Relaxed structures from a DFT study of the reaction O-H* + WF6 → O-WF5* + HF (first ligand exchange) on hydroxylated rutile SnO2(110), with 4.7 terminal OH and 4.7 bridging OH per nm²

They can include metastable forms and reference structures, such as a clean host or a free molecule. Learned potentials proposed many of the starting structures, and made any amorphous part.

A slab (F6H24O108Sn48W), relaxed in r2SCAN+rVV10 with the first 90 atoms held:
187
Lattice="11.7086 0 0 4.0184 10.9974 0 0 0 32.5" pbc="T T F"
H 0.828 0.143 6.004
H 3.453 1.976 6.006
H 6.062 3.806 6
H 8.692 5.643 6.003
H 11.317 7.475 6.007
H 13.927 9.304 6.001
O 2.922 1.295 6.444
O 5.537 3.125 6.444
O 8.164 4.962 6.444
O 10.786 6.794 6.445
O 13.402 8.622 6.445
O 4.319 10.459 6.444
H 6.565 1.755 6.693
H 9.187 3.588 6.692
H 11.807 5.422 6.694
H 2.718 7.256 6.695
H 5.341 9.089 6.694
H 7.963 10.921 6.693
O 7.095 1.01 7.107
O 9.716 2.843 7.107
O 12.337 4.676 7.109
O 3.249 6.51 7.108
O 5.871 8.343 7.108
O 8.492 10.176 7.108
O 9.669 0.12 8.24
O 12.29 1.953 8.241
O 3.202 3.786 8.242
O 5.824 5.619 8.24
O 8.445 7.452 8.241
O 11.066 9.284 8.242
Sn 2.659 1.777 8.392
Sn 5.279 3.61 8.392
Sn 7.901 5.443 8.391
Sn 10.522 7.275 8.392
Sn 13.143 9.109 8.392
Sn 4.056 10.942 8.392
Sn 8.5 1.793 8.464
Sn 11.122 3.626 8.466
Sn 2.034 5.459 8.466
Sn 4.655 7.292 8.465
Sn 7.277 9.125 8.466
Sn 9.898 10.958 8.466
O 4.719 1.633 8.638
O 7.339 3.466 8.635
O 9.961 5.299 8.638
O 12.582 7.132 8.639
O 3.494 8.965 8.635
O 6.116 10.798 8.637
O 7.262 0.776 9.745
O 9.883 2.609 9.745
O 12.504 4.442 9.746
O 3.417 6.274 9.745
O 6.038 8.107 9.745
O 8.659 9.94 9.746
O 11.658 0.071 10.449
O 2.571 1.904 10.45
O 5.192 3.738 10.449
O 7.813 5.571 10.449
O 10.434 7.403 10.45
O 13.055 9.236 10.45
Sn 1.314 0.911 11.747
O 5.114 1.058 11.712
Sn 3.936 2.744 11.747
O 7.735 2.891 11.712
Sn 6.556 4.577 11.747
O 10.356 4.724 11.713
Sn 9.178 6.41 11.747
O 12.977 6.557 11.713
Sn 11.799 8.243 11.747
O 3.89 8.39 11.713
Sn 14.42 10.076 11.748
O 6.511 10.223 11.714
Sn 7.173 0.905 11.802
Sn 9.794 2.737 11.802
Sn 12.415 4.57 11.802
Sn 3.328 6.403 11.802
Sn 5.949 8.236 11.802
Sn 8.57 10.069 11.803
O 9.226 0.759 11.857
O 11.847 2.592 11.857
O 2.76 4.425 11.858
O 5.381 6.258 11.858
O 8.002 8.091 11.858
O 10.623 9.924 11.857
O 2.657 1.782 13.054
O 5.278 3.615 13.054
O 7.899 5.448 13.054
O 10.52 7.281 13.055
O 13.141 9.114 13.055
O 4.054 10.947 13.054
O 7.125 0.966 13.849
O 9.746 2.801 13.846
O 12.365 4.635 13.843
O 3.281 6.469 13.84
O 5.91 8.306 13.848
O 8.528 10.131 13.852
O 5.797 5.664 15.045
Sn 11.699 0.013 15.108
O 9.647 0.16 15.061
Sn 2.609 1.847 15.099
O 12.263 1.993 15.058
Sn 5.232 3.681 15.097
O 3.175 3.831 15.053
Sn 7.852 5.514 15.101
Sn 13.708 5.511 15.138
Sn 4.627 7.344 15.133
Sn 10.474 7.347 15.102
O 8.419 7.494 15.06
Sn 13.097 9.182 15.108
O 11.043 9.326 15.072
Sn 5.841 0.01 15.168
O 4.666 1.697 15.175
Sn 8.467 1.842 15.157
O 7.29 3.53 15.18
Sn 11.085 3.674 15.151
O 9.909 5.362 15.183
O 12.534 7.197 15.18
O 3.446 9.024 15.182
Sn 7.247 9.177 15.162
O 6.065 10.857 15.182
O 7.212 0.848 16.446
O 12.444 4.543 16.436
O 3.354 6.385 16.434
O 9.832 2.692 16.45
O 5.958 8.198 16.459
O 8.585 10.024 16.468
O 5.153 3.801 17.145
O 11.644 0.082 17.169
O 2.532 1.939 17.151
O 7.764 5.64 17.157
O 10.416 7.443 17.16
O 13.059 9.267 17.18
O 5.069 1.108 18.214
O 7.696 2.948 18.251
O 10.322 4.787 18.293
O 12.957 6.625 18.315
Sn 3.918 2.772 18.421
Sn 6.535 4.602 18.438
Sn 9.154 6.447 18.437
Sn 11.774 8.29 18.441
O 6.441 10.247 18.385
Sn 1.29 0.959 18.452
Sn 7.122 0.971 18.506
Sn 9.753 2.796 18.516
Sn 12.373 4.633 18.486
Sn 3.292 6.44 18.473
Sn 5.924 8.264 18.509
O 3.852 8.422 18.477
Sn 8.523 10.139 18.546
Sn 14.398 10.131 18.479
O 9.188 0.8 18.605
O 11.837 2.651 18.604
O 2.742 4.449 18.576
O 5.338 6.265 18.625
O 8 8.125 18.618
O 10.602 9.952 18.621
O 11.664 0.1 19.759
O 2.693 1.763 19.787
O 5.309 3.563 19.78
O 7.93 5.408 19.786
O 10.555 7.25 19.799
O 13.105 9.177 19.812
H 3.223 1.038 20.241
H 5.841 2.817 20.205
H 8.452 4.676 20.227
H 11.068 6.533 20.251
O 6.838 1.458 20.439
O 9.508 3.284 20.453
O 12.242 5.11 20.46
O 2.832 6.516 20.53
O 5.923 8.288 20.524
H 13.58 8.683 20.506
O 8.383 10.749 20.453
H 4.328 10.772 20.641
H 13.806 5.895 20.765
H 6.249 0.804 20.851
H 9.014 2.602 20.93
H 11.826 4.412 20.983
H 8.008 10.146 21.121
H 3.493 6.669 21.296
F 3.636 8.96 21.571
F 5.296 10.552 21.786
W 5.466 8.628 22.237
F 4.44 6.925 22.311
F 7.15 9.479 22.552
F 6.542 7.339 23.046
F 4.764 9.116 23.884

A slab (F6H24O108Sn48W), relaxed in r2SCAN+rVV10 with the first 90 atoms held:
187
Lattice="11.7086 0 0 4.0184 10.9974 0 0 0 32.5" pbc="T T F"
H 0.828 0.143 6.004
H 3.453 1.976 6.006
H 6.062 3.806 6
H 8.692 5.643 6.003
H 11.317 7.475 6.007
H 13.927 9.304 6.001
O 2.922 1.295 6.444
O 5.537 3.125 6.444
O 8.164 4.962 6.444
O 10.786 6.794 6.445
O 13.402 8.622 6.445
O 4.319 10.459 6.444
H 6.565 1.755 6.693
H 9.187 3.588 6.692
H 11.807 5.422 6.694
H 2.718 7.256 6.695
H 5.341 9.089 6.694
H 7.963 10.921 6.693
O 7.095 1.01 7.107
O 9.716 2.843 7.107
O 12.337 4.676 7.109
O 3.249 6.51 7.108
O 5.871 8.343 7.108
O 8.492 10.176 7.108
O 9.669 0.12 8.24
O 12.29 1.953 8.241
O 3.202 3.786 8.242
O 5.824 5.619 8.24
O 8.445 7.452 8.241
O 11.066 9.284 8.242
Sn 2.659 1.777 8.392
Sn 5.279 3.61 8.392
Sn 7.901 5.443 8.391
Sn 10.522 7.275 8.392
Sn 13.143 9.109 8.392
Sn 4.056 10.942 8.392
Sn 8.5 1.793 8.464
Sn 11.122 3.626 8.466
Sn 2.034 5.459 8.466
Sn 4.655 7.292 8.465
Sn 7.277 9.125 8.466
Sn 9.898 10.958 8.466
O 4.719 1.633 8.638
O 7.339 3.466 8.635
O 9.961 5.299 8.638
O 12.582 7.132 8.639
O 3.494 8.965 8.635
O 6.116 10.798 8.637
O 7.262 0.776 9.745
O 9.883 2.609 9.745
O 12.504 4.442 9.746
O 3.417 6.274 9.745
O 6.038 8.107 9.745
O 8.659 9.94 9.746
O 11.658 0.071 10.449
O 2.571 1.904 10.45
O 5.192 3.738 10.449
O 7.813 5.571 10.449
O 10.434 7.403 10.45
O 13.055 9.236 10.45
Sn 1.314 0.911 11.747
O 5.114 1.058 11.712
Sn 3.936 2.744 11.747
O 7.735 2.891 11.712
Sn 6.556 4.577 11.747
O 10.356 4.724 11.713
Sn 9.178 6.41 11.747
O 12.977 6.557 11.713
Sn 11.799 8.243 11.747
O 3.89 8.39 11.713
Sn 14.42 10.076 11.748
O 6.511 10.223 11.714
Sn 7.173 0.905 11.802
Sn 9.794 2.737 11.802
Sn 12.415 4.57 11.802
Sn 3.328 6.403 11.802
Sn 5.949 8.236 11.802
Sn 8.57 10.069 11.803
O 9.226 0.759 11.857
O 11.847 2.592 11.857
O 2.76 4.425 11.858
O 5.381 6.258 11.858
O 8.002 8.091 11.858
O 10.623 9.924 11.857
O 2.657 1.782 13.054
O 5.278 3.615 13.054
O 7.899 5.448 13.054
O 10.52 7.281 13.055
O 13.141 9.114 13.055
O 4.054 10.947 13.054
O 7.127 0.966 13.849
O 9.746 2.8 13.847
O 12.365 4.635 13.842
O 3.282 6.47 13.84
O 5.91 8.305 13.848
O 8.528 10.13 13.852
O 5.798 5.664 15.046
Sn 11.7 0.013 15.105
O 9.647 0.159 15.065
Sn 2.609 1.846 15.1
O 12.263 1.994 15.056
Sn 5.232 3.681 15.097
O 3.174 3.83 15.054
Sn 7.853 5.513 15.102
Sn 13.708 5.509 15.137
Sn 4.628 7.344 15.134
Sn 10.474 7.347 15.103
O 8.419 7.494 15.061
Sn 13.096 9.181 15.108
O 11.043 9.325 15.073
Sn 5.842 0.01 15.167
O 4.666 1.697 15.175
Sn 8.467 1.842 15.159
O 7.291 3.529 15.179
Sn 11.086 3.675 15.151
O 9.91 5.362 15.181
O 12.534 7.196 15.182
O 3.445 9.024 15.185
Sn 7.246 9.176 15.163
O 6.066 10.856 15.177
O 7.213 0.846 16.445
O 12.439 4.549 16.438
O 3.353 6.384 16.431
O 9.833 2.695 16.452
O 5.956 8.202 16.461
O 8.588 10.02 16.467
O 5.154 3.801 17.143
O 11.649 0.084 17.164
O 2.531 1.93 17.151
O 7.771 5.636 17.157
O 10.416 7.441 17.164
O 13.055 9.262 17.183
O 5.071 1.105 18.214
O 7.696 2.947 18.249
O 10.326 4.788 18.303
O 12.965 6.63 18.335
Sn 3.919 2.768 18.417
Sn 6.537 4.601 18.438
Sn 9.152 6.447 18.442
Sn 11.773 8.288 18.447
O 6.445 10.247 18.377
Sn 1.289 0.955 18.459
Sn 7.125 0.969 18.506
Sn 9.753 2.798 18.518
O 2.737 4.44 18.547
Sn 12.375 4.633 18.489
Sn 3.303 6.425 18.467
Sn 5.919 8.269 18.517
O 3.845 8.413 18.483
Sn 8.524 10.137 18.543
Sn 14.4 10.132 18.462
O 9.192 0.802 18.596
O 11.837 2.648 18.616
O 5.352 6.27 18.609
O 7.996 8.124 18.631
O 10.602 9.949 18.622
O 11.675 0.06 19.754
O 2.697 1.759 19.789
O 5.307 3.562 19.774
O 7.931 5.406 19.788
O 10.557 7.251 19.805
O 13.105 9.201 19.808
H 3.241 1.034 20.231
H 5.836 2.823 20.206
H 8.452 4.673 20.23
H 11.071 6.533 20.255
O 6.85 1.452 20.44
O 8.38 10.753 20.45
O 9.499 3.281 20.455
O 12.262 5.126 20.464
O 3.01 6.296 20.54
O 5.889 8.335 20.534
H 13.54 8.825 20.594
H 4.29 10.714 20.666
H 2.149 5.86 20.764
H 6.262 0.8 20.855
H 8.997 2.6 20.926
H 11.869 4.428 21.004
H 3.23 7.082 21.133
H 7.983 10.165 21.118
F 3.517 8.483 21.631
F 4.872 10.367 21.903
W 5.507 8.515 22.29
F 4.815 6.776 22.498
F 6.979 9.717 22.546
F 6.933 7.485 22.917
F 4.814 8.931 23.959

A slab (F6H24O108Sn48W), relaxed in r2SCAN+rVV10 with the first 90 atoms held:
187
Lattice="11.7086 0 0 4.0184 10.9974 0 0 0 32.5" pbc="T T F"
H 0.828 0.143 6.004
H 3.453 1.976 6.006
H 6.062 3.806 6
H 8.692 5.643 6.003
H 11.317 7.475 6.007
H 13.927 9.304 6.001
O 2.922 1.295 6.444
O 5.537 3.125 6.444
O 8.164 4.962 6.444
O 10.786 6.794 6.445
O 13.402 8.622 6.445
O 4.319 10.459 6.444
H 6.565 1.755 6.693
H 9.187 3.588 6.692
H 11.807 5.422 6.694
H 2.718 7.256 6.695
H 5.341 9.089 6.694
H 7.963 10.921 6.693
O 7.095 1.01 7.107
O 9.716 2.843 7.107
O 12.337 4.676 7.109
O 3.249 6.51 7.108
O 5.871 8.343 7.108
O 8.492 10.176 7.108
O 9.669 0.12 8.24
O 12.29 1.953 8.241
O 3.202 3.786 8.242
O 5.824 5.619 8.24
O 8.445 7.452 8.241
O 11.066 9.284 8.242
Sn 2.659 1.777 8.392
Sn 5.279 3.61 8.392
Sn 7.901 5.443 8.391
Sn 10.522 7.275 8.392
Sn 13.143 9.109 8.392
Sn 4.056 10.942 8.392
Sn 8.5 1.793 8.464
Sn 11.122 3.626 8.466
Sn 2.034 5.459 8.466
Sn 4.655 7.292 8.465
Sn 7.277 9.125 8.466
Sn 9.898 10.958 8.466
O 4.719 1.633 8.638
O 7.339 3.466 8.635
O 9.961 5.299 8.638
O 12.582 7.132 8.639
O 3.494 8.965 8.635
O 6.116 10.798 8.637
O 7.262 0.776 9.745
O 9.883 2.609 9.745
O 12.504 4.442 9.746
O 3.417 6.274 9.745
O 6.038 8.107 9.745
O 8.659 9.94 9.746
O 11.658 0.071 10.449
O 2.571 1.904 10.45
O 5.192 3.738 10.449
O 7.813 5.571 10.449
O 10.434 7.403 10.45
O 13.055 9.236 10.45
Sn 1.314 0.911 11.747
O 5.114 1.058 11.712
Sn 3.936 2.744 11.747
O 7.735 2.891 11.712
Sn 6.556 4.577 11.747
O 10.356 4.724 11.713
Sn 9.178 6.41 11.747
O 12.977 6.557 11.713
Sn 11.799 8.243 11.747
O 3.89 8.39 11.713
Sn 14.42 10.076 11.748
O 6.511 10.223 11.714
Sn 7.173 0.905 11.802
Sn 9.794 2.737 11.802
Sn 12.415 4.57 11.802
Sn 3.328 6.403 11.802
Sn 5.949 8.236 11.802
Sn 8.57 10.069 11.803
O 9.226 0.759 11.857
O 11.847 2.592 11.857
O 2.76 4.425 11.858
O 5.381 6.258 11.858
O 8.002 8.091 11.858
O 10.623 9.924 11.857
O 2.657 1.782 13.054
O 5.278 3.615 13.054
O 7.899 5.448 13.054
O 10.52 7.281 13.055
O 13.141 9.114 13.055
O 4.054 10.947 13.054
O 7.123 0.968 13.846
O 9.748 2.807 13.844
O 12.369 4.638 13.847
O 3.277 6.466 13.846
O 5.902 8.303 13.841
O 8.53 10.138 13.848
O 5.798 5.665 15.046
O 8.419 7.496 15.043
Sn 11.701 0.014 15.114
O 9.65 0.162 15.061
Sn 2.604 1.847 15.109
Sn 8.468 1.843 15.149
O 12.263 1.992 15.054
Sn 5.23 3.681 15.094
O 3.174 3.827 15.062
Sn 7.854 5.515 15.099
Sn 4.621 7.341 15.138
Sn 10.473 7.348 15.1
Sn 7.248 9.176 15.135
Sn 13.096 9.184 15.107
O 11.039 9.328 15.065
Sn 5.841 0.012 15.166
O 4.663 1.695 15.183
O 7.289 3.532 15.18
Sn 11.09 3.678 15.156
O 9.911 5.364 15.181
Sn 13.707 5.51 15.157
O 12.531 7.198 15.189
O 3.448 9.026 15.182
O 6.067 10.855 15.181
O 7.205 0.854 16.439
O 9.833 2.686 16.439
O 5.98 8.203 16.435
O 12.451 4.531 16.452
O 3.36 6.376 16.45
O 8.575 10.017 16.466
O 5.149 3.802 17.14
O 11.659 0.092 17.185
O 2.521 1.921 17.17
O 7.769 5.653 17.152
O 10.384 7.464 17.157
O 13.046 9.279 17.167
O 5.065 1.103 18.232
O 7.69 2.951 18.236
O 10.31 4.78 18.254
O 12.95 6.616 18.303
Sn 3.914 2.781 18.412
Sn 6.538 4.608 18.423
Sn 9.154 6.442 18.445
Sn 11.772 8.279 18.427
O 3.873 8.463 18.364
Sn 1.272 0.956 18.506
Sn 7.121 0.974 18.497
Sn 9.749 2.8 18.496
Sn 12.371 4.637 18.517
Sn 3.289 6.459 18.503
Sn 5.915 8.267 18.466
Sn 8.534 10.132 18.531
Sn 14.39 10.14 18.474
O 6.439 10.238 18.461
O 9.177 0.802 18.568
O 11.828 2.646 18.608
O 2.744 4.456 18.634
O 5.372 6.285 18.589
O 10.61 9.952 18.621
O 7.972 8.121 18.69
O 11.646 0.065 19.826
O 2.731 1.756 19.783
O 5.314 3.572 19.772
O 7.933 5.392 19.79
O 10.558 7.231 19.793
O 13.141 9.079 19.789
H 5.849 2.823 20.188
H 8.46 4.645 20.207
H 11.084 6.485 20.214
H 3.227 1.043 20.266
H 13.657 8.422 20.309
O 6.845 1.478 20.43
O 9.496 3.277 20.439
O 12.107 5.115 20.458
O 3.219 6.893 20.475
O 8.439 10.667 20.475
O 5.647 8.204 20.6
H 4.787 7.733 20.781
H 6.3 0.802 20.863
H 9.016 2.583 20.914
H 11.627 4.411 20.918
H 2.826 6.184 21
H 5.586 9.094 21.022
H 8.105 9.985 21.067
F 9.717 0.356 21.301
F 12.327 1.889 21.392
F 5.627 10.667 21.564
F 15.133 9.458 21.757
W 11.487 0.31 21.88
F 10.672 1.53 23.031
F 4.366 10.752 23.551

A slab (F6H24O108Sn48W), relaxed in r2SCAN+rVV10 with the first 90 atoms held:
187
Lattice="11.7086 0 0 4.0184 10.9974 0 0 0 32.5" pbc="T T F"
H 0.828 0.143 6.003
H 3.453 1.976 6.006
H 6.062 3.806 6
H 8.692 5.643 6.003
H 11.317 7.475 6.007
H 13.927 9.304 6.001
O 2.922 1.295 6.444
O 5.537 3.125 6.444
O 8.164 4.962 6.444
O 10.786 6.794 6.445
O 13.402 8.622 6.445
O 4.319 10.459 6.444
H 6.565 1.755 6.693
H 9.187 3.588 6.692
H 11.807 5.422 6.694
H 2.718 7.256 6.695
H 5.341 9.089 6.694
H 7.963 10.921 6.693
O 7.095 1.01 7.107
O 9.716 2.843 7.107
O 12.337 4.676 7.109
O 3.249 6.51 7.108
O 5.871 8.343 7.108
O 8.492 10.176 7.108
O 9.669 0.12 8.24
O 12.29 1.953 8.241
O 3.202 3.786 8.242
O 5.824 5.618 8.24
O 8.445 7.452 8.241
O 11.066 9.284 8.242
Sn 2.659 1.777 8.392
Sn 5.279 3.61 8.392
Sn 7.901 5.443 8.391
Sn 10.522 7.275 8.392
Sn 13.143 9.109 8.392
Sn 4.056 10.942 8.392
Sn 8.5 1.793 8.464
Sn 11.122 3.626 8.466
Sn 2.034 5.459 8.466
Sn 4.655 7.292 8.465
Sn 7.277 9.125 8.466
Sn 9.898 10.958 8.466
O 4.719 1.633 8.638
O 7.339 3.466 8.635
O 9.961 5.299 8.638
O 12.582 7.132 8.638
O 3.494 8.965 8.635
O 6.116 10.798 8.637
O 7.262 0.776 9.745
O 9.883 2.609 9.745
O 12.504 4.442 9.746
O 3.417 6.274 9.746
O 6.038 8.107 9.745
O 8.659 9.94 9.746
O 11.658 0.071 10.449
O 5.192 3.738 10.449
O 7.813 5.57 10.449
O 2.571 1.904 10.45
O 10.434 7.403 10.45
O 13.056 9.236 10.45
Sn 1.314 0.911 11.747
O 5.114 1.058 11.712
Sn 3.936 2.744 11.747
O 7.735 2.891 11.712
Sn 6.556 4.577 11.747
O 10.356 4.724 11.713
Sn 9.178 6.41 11.747
O 12.977 6.557 11.713
Sn 11.799 8.243 11.747
O 3.89 8.39 11.713
Sn 14.42 10.076 11.748
O 6.511 10.223 11.714
Sn 7.173 0.904 11.802
Sn 9.794 2.737 11.802
Sn 12.415 4.57 11.802
Sn 3.328 6.403 11.802
Sn 5.949 8.236 11.802
Sn 8.57 10.069 11.802
O 9.226 0.759 11.857
O 11.847 2.592 11.857
O 2.76 4.425 11.858
O 5.381 6.258 11.858
O 8.002 8.091 11.858
O 10.623 9.924 11.857
O 2.657 1.782 13.054
O 5.278 3.615 13.054
O 7.899 5.448 13.054
O 10.52 7.28 13.054
O 13.141 9.114 13.054
O 4.054 10.947 13.054
O 7.123 0.976 13.848
O 9.743 2.809 13.848
O 12.365 4.642 13.847
O 3.278 6.475 13.848
O 5.899 8.308 13.848
O 8.519 10.14 13.848
O 9.642 0.166 15.044
O 12.263 1.997 15.044
O 3.175 3.831 15.045
O 5.797 5.664 15.044
O 8.418 7.497 15.044
O 11.039 9.329 15.044
Sn 11.695 0.02 15.101
Sn 2.607 1.853 15.099
Sn 5.229 3.686 15.099
Sn 7.85 5.519 15.099
Sn 10.471 7.351 15.099
Sn 13.092 9.185 15.099
Sn 5.844 0.013 15.153
O 4.666 1.699 15.19
Sn 8.466 1.847 15.155
O 7.288 3.532 15.19
Sn 11.087 3.678 15.153
O 9.909 5.365 15.191
Sn 13.708 5.512 15.155
O 12.53 7.198 15.188
Sn 4.621 7.345 15.153
O 3.443 9.031 15.191
Sn 7.242 9.178 15.156
O 6.063 10.863 15.19
O 12.452 4.514 16.449
O 7.211 0.849 16.451
O 9.833 2.684 16.454
O 3.366 6.352 16.452
O 5.985 8.182 16.454
O 8.608 10.016 16.452
O 11.607 0.145 17.159
O 2.519 1.977 17.156
O 5.142 3.813 17.155
O 7.762 5.646 17.156
O 10.382 7.478 17.155
O 13.007 9.311 17.155
O 12.922 6.618 18.248
O 5.064 1.121 18.265
O 7.685 2.953 18.258
O 10.309 4.786 18.272
O 3.842 8.452 18.278
O 6.46 10.284 18.263
Sn 1.282 0.96 18.438
Sn 3.903 2.793 18.433
Sn 6.525 4.628 18.434
Sn 9.146 6.459 18.437
Sn 11.767 8.293 18.433
Sn 14.387 10.124 18.439
Sn 7.124 0.976 18.507
Sn 9.744 2.809 18.512
Sn 12.367 4.641 18.505
Sn 3.274 6.476 18.508
Sn 5.902 8.307 18.511
Sn 8.52 10.142 18.51
O 2.735 4.465 18.647
O 9.2 0.801 18.661
O 11.822 2.634 18.667
O 5.351 6.299 18.668
O 7.979 8.132 18.657
O 10.598 9.967 18.66
O 2.689 1.744 19.794
O 5.318 3.568 19.788
O 7.932 5.407 19.793
O 10.55 7.246 19.794
O 13.171 9.072 19.793
O 4.085 10.908 19.797
H 3.22 0.999 20.21
H 5.854 2.818 20.195
H 8.463 4.658 20.203
H 11.081 6.504 20.209
H 13.701 8.32 20.202
H 4.611 10.165 20.216
O 6.869 1.472 20.453
O 9.47 3.288 20.459
O 12.135 5.147 20.454
O 2.954 6.926 20.456
O 5.668 8.802 20.459
O 8.255 10.625 20.458
H 2.331 6.274 20.817
H 6.343 0.8 20.91
H 8.924 2.614 20.888
H 11.655 4.457 20.932
H 5.218 8.094 20.939
H 7.715 9.947 20.89
F 3.343 4.276 21.82
F 5.477 5.843 21.786
F 5.653 3.403 22.681
W 4.58 4.853 23.05
F 3.514 6.301 23.43
F 3.716 3.872 24.343
F 5.783 5.417 24.322

A slab (H24O108Sn48), relaxed in r2SCAN+rVV10 with the first 90 atoms held:
180
Lattice="11.7086 0 0 4.0184 10.9974 0 0 0 32.5" pbc="T T F"
H 0.828 0.143 6.003
H 3.453 1.976 6.006
H 6.062 3.806 6
H 8.692 5.643 6.003
H 11.317 7.475 6.007
H 13.927 9.304 6.001
O 2.922 1.295 6.444
O 5.537 3.125 6.444
O 8.164 4.962 6.444
O 10.786 6.794 6.445
O 13.402 8.622 6.445
O 4.319 10.459 6.444
H 6.565 1.755 6.693
H 9.187 3.588 6.692
H 11.807 5.422 6.694
H 2.718 7.256 6.695
H 5.341 9.089 6.694
H 7.963 10.921 6.693
O 7.095 1.01 7.107
O 9.716 2.843 7.107
O 12.337 4.676 7.109
O 3.249 6.51 7.108
O 5.871 8.343 7.108
O 8.492 10.176 7.108
O 9.669 0.12 8.24
O 12.29 1.953 8.241
O 3.202 3.786 8.242
O 5.824 5.618 8.24
O 8.445 7.452 8.241
O 11.066 9.284 8.242
Sn 2.659 1.777 8.392
Sn 5.279 3.61 8.392
Sn 7.901 5.443 8.391
Sn 10.522 7.275 8.392
Sn 13.143 9.109 8.392
Sn 4.056 10.942 8.392
Sn 8.5 1.793 8.464
Sn 11.122 3.626 8.466
Sn 2.034 5.459 8.466
Sn 4.655 7.292 8.465
Sn 7.277 9.125 8.466
Sn 9.898 10.958 8.466
O 4.719 1.633 8.638
O 7.339 3.466 8.635
O 9.961 5.299 8.638
O 12.582 7.132 8.638
O 3.494 8.965 8.635
O 6.116 10.798 8.637
O 7.262 0.776 9.745
O 9.883 2.609 9.745
O 12.504 4.442 9.746
O 3.417 6.274 9.746
O 6.038 8.107 9.745
O 8.659 9.94 9.746
O 11.658 0.071 10.449
O 5.192 3.738 10.449
O 7.813 5.57 10.449
O 2.571 1.904 10.45
O 10.434 7.403 10.45
O 13.056 9.236 10.45
Sn 1.314 0.911 11.747
O 5.114 1.058 11.712
Sn 3.936 2.744 11.747
O 7.735 2.891 11.712
Sn 6.556 4.577 11.747
O 10.356 4.724 11.713
Sn 9.178 6.41 11.747
O 12.977 6.557 11.713
Sn 11.799 8.243 11.747
O 3.89 8.39 11.713
Sn 14.42 10.076 11.748
O 6.511 10.223 11.714
Sn 7.173 0.904 11.802
Sn 9.794 2.737 11.802
Sn 12.415 4.57 11.802
Sn 3.328 6.403 11.802
Sn 5.949 8.236 11.802
Sn 8.57 10.069 11.802
O 9.226 0.759 11.857
O 11.847 2.592 11.857
O 2.76 4.425 11.858
O 5.381 6.258 11.858
O 8.002 8.091 11.858
O 10.623 9.924 11.857
O 2.657 1.782 13.054
O 5.278 3.615 13.054
O 7.899 5.448 13.054
O 10.52 7.28 13.054
O 13.141 9.114 13.054
O 4.054 10.947 13.054
O 7.127 0.974 13.847
O 5.897 8.303 13.849
O 8.52 10.137 13.846
O 9.75 2.806 13.85
O 12.37 4.639 13.853
O 3.277 6.471 13.851
O 12.263 1.998 15.048
O 8.416 7.497 15.043
Sn 5.844 0.011 15.147
Sn 11.697 0.02 15.097
O 9.643 0.164 15.054
Sn 2.607 1.849 15.098
Sn 5.229 3.685 15.096
O 3.174 3.828 15.054
Sn 7.854 5.517 15.099
O 5.801 5.664 15.051
Sn 10.469 7.347 15.098
Sn 13.094 9.181 15.098
O 11.04 9.326 15.054
O 4.668 1.697 15.186
Sn 8.47 1.849 15.157
O 7.288 3.531 15.185
Sn 11.09 3.68 15.163
O 9.91 5.363 15.181
Sn 13.709 5.511 15.167
O 12.529 7.198 15.192
Sn 4.62 7.341 15.159
O 3.443 9.031 15.193
Sn 7.239 9.175 15.153
O 6.064 10.861 15.179
O 7.212 0.841 16.442
O 8.602 10.017 16.449
O 9.83 2.693 16.463
O 12.438 4.536 16.468
O 3.37 6.352 16.459
O 5.975 8.199 16.458
O 5.148 3.803 17.149
O 11.62 0.143 17.154
O 2.519 1.955 17.151
O 7.79 5.638 17.153
O 10.377 7.458 17.155
O 13.014 9.299 17.159
O 7.673 2.944 18.238
O 5.061 1.119 18.26
O 10.316 4.79 18.316
O 12.964 6.657 18.275
O 3.814 8.445 18.314
O 6.456 10.287 18.287
Sn 1.277 0.968 18.449
Sn 3.9 2.787 18.414
Sn 6.535 4.625 18.417
Sn 11.756 8.283 18.414
Sn 14.393 10.133 18.418
Sn 7.119 0.976 18.488
Sn 9.742 2.815 18.53
Sn 12.368 4.651 18.537
Sn 3.289 6.462 18.527
Sn 9.144 6.457 18.464
Sn 5.894 8.308 18.518
Sn 8.515 10.139 18.505
O 2.727 4.44 18.605
O 5.382 6.3 18.613
O 10.589 9.96 18.645
O 9.199 0.802 18.656
O 11.817 2.638 18.663
O 7.974 8.134 18.671
O 2.694 1.749 19.794
O 5.296 3.593 19.789
O 7.922 5.394 19.796
O 10.565 7.247 19.797
O 13.129 9.132 19.787
O 4.073 10.906 19.797
H 3.222 1.007 20.21
H 5.821 2.859 20.211
H 8.449 4.63 20.206
H 11.11 6.49 20.202
H 4.603 10.154 20.203
O 6.865 1.39 20.454
O 9.356 3.254 20.456
O 12.11 5.181 20.46
O 3.206 6.559 20.53
O 5.612 8.773 20.465
H 12.756 9.669 20.497
O 8.296 10.634 20.46
H 6.235 0.757 20.832
H 8.773 2.579 20.834
H 12.946 5.563 20.775
H 3.711 5.818 20.885
H 5.023 8.112 20.861
H 7.797 9.951 20.929
